First-principles data

HSE06 hybrid DFT gives Fe(SeO₄)Cl in No. 129 a maximum absolute local magnetic moment on Fe (atomic-sphere integration) of 4.01 Bohr magnetons.